Simulation summary

- TaLiNaCsS4 (space group I-4, No. 82), 1 GPa: DFT-HSE06 calculated minimum direct band gap 3.600 eV
- Ge3Si4 (space group R-3m): optPBE-vdW calculated bandgap energy 0.7 eV